First-principles data

With DFT (PBEsol), we obtain for the (112̄0) facet of PdCuSn₂ (P3̄m1) (4.1 Å thick film) a surface energy of 1.03 J/m^2.
Calculations on the (010) surface of AgGa4Al3 (C2/m) (4.3 Å film) with optB88-vdW (remark: doubtful: it includes the strain energy of another functional's geometry) yield a surface energy of 0.72 J/m^2.
Calculations on a Zr substitutional (Zr_Np) (site 2 of 2) in Np (P4/nmm) (1 out of 32) with SOGGA (remark: doubtful: it includes the strain energy of another functional's geometry) yield a ΔE_sub of 1.33 eV.
Calculations on the (100) facet of La₃B₄ (Immm) (7.9 Å thick film) with AM05 yield an E_vac − EF of 1.99 eV.
With DFT (PBEsol), we obtain for Ba₂CuO₄ (I4/mmm) a cell volume per atom of 14.4 A^3/atom.
With hybrid DFT (HSE06), we obtain for a substitutional Zn impurity at the Ga site (Zn_Ga) in Ta₂GaC (R3m) (25% Zn-doped) a density of states N(E) averaged over approximately EF ± 0.4 eV of 0.237 states/eV per atom.
With DFT (PBEsol), we obtain for a substitutional Ga impurity at the Ge site (Ga_Ge) in monoclinic CoGeO₃ (1 out of 8) a net spin magnetic moment per cell of 25 μ_B and a maximum atom-resolved spin moment of 2.618 μ_B.
With optPBE-vdW, we obtain for Ba₂PtNi (R3m) (remark: doubtful: it includes the strain energy of another functional's geometry) a formation energy of -0.47 eV per atom.
With PET-MAD-S 1.6+D3(BJ) (machine-learned potential), we obtain for RbK2H2F (I4/mmm) a cell volume per atom of 21.7 A^3/atom.
With r2SCAN+rVV10, we obtain for a substitutional Si impurity at the As site (Si_As) in CaMn₂As₂ (P3̄m1) (1 out of 12) (remark: doubtful) a net spin magnetic moment per cell of 0.440 μ_B and a maximum atom-resolved spin moment of 4.150 μ_B.
Calculations on 1T-SiTe₂ with r2SCAN+rVV10 yield a density of states N(E) averaged over approximately EF ± 0.4 eV of 0.405 states/eV per atom.
Calculations on orthorhombic ZnGeN₂ (Pna2₁) with DFT (r2SCAN) yield an electron effective mass m* of 0.19 m_e.
Calculations on a substitutional Nb impurity at the U site (Nb_U) in UGeTe (I4/mmm) (25% Nb-doped) with mBEEF yield a density of states N(E) averaged over approximately EF ± 0.4 eV of 0.869 states/eV per atom, a near-EF spin polarization of 65.34 %, a net spin magnetic moment per cell of 6.818 μ_B and a maximum atom-resolved spin moment of 2.317 μ_B.
With DFT (r2SCAN), we obtain for a substitutional Br impurity at the Se site (Br_Se) (site 2 of 2) in ordered ZnS₀.₂₅Se₀.₇₅ (I4̄2m) (1 out of 12) a ΔE_sub of 1.79 eV.
With HLE17, we obtain for CrClBr₂ (C2/m) a mh* (harmonic average over directions) of 2.070 m_e and a maximum atom-resolved spin moment of 3.312 μ_B.
With r2SCAN+rVV10, we obtain for the (0001) surface of Cu2Sn3 (P63/mmc) (18.8 Å film) an E_vac − EF of 4.44 eV.
Calculations on the (311) facet of L12 MnPt₃ (3.5 Å thick film) with DFT-LDA yield a magnetic moment per atom of 1.10 μB/atom.
Calculations on LaAu₄AgGa₂ (R3̄m) with TM yield a density of states N(E) averaged over approximately EF ± 0.4 eV of 0.371 states/eV per atom.
With DFT (r2SCAN), we obtain for the (110) facet of TaMo₁₀ (C2/m) (12.4 Å thick film) an E_vac − EF of 3.98 eV.
With DFT-LDA, we obtain for the (001) facet of CrGe₂ (Pnma) (16.3 Å thick film) (remark: doubtful: it includes the strain energy of another functional's geometry) a surface energy of 2.25 J/m^2.
Calculations on a neutral Ti vacancy in Sr2Ti2O5 (P4/mmm) (36-atom cell) with SOGGA11 yield a density of states N(E) averaged over approximately EF ± 0.4 eV of 0.328 states/eV per atom.
With DFT-LDA, we obtain for Hf₂WSi₂ (P4/mbm) (remark: doubtful: it includes the strain energy of another functional's geometry) a formation energy of -0.76 eV per atom.
Calculations on the (10-11) surface of Nb2Mo3 (R-3m) (11.2 Å film) with HSEsol yield an E_vac − EF of 3.37 eV.
With DFT (PBEsol), we obtain for FeCo₅Ni₂ (I4/mmm) a density of states N(E) averaged over approximately EF ± 0.2 eV of 1.118 states/eV per atom, a near-EF spin polarization of -67.36 %, a Hill-averaged shear modulus GH of 108.0 GPa, a VRH-averaged elastic modulus E of 280.4 GPa, a C11 of 313.6 GPa and a C12 of 203.1 GPa.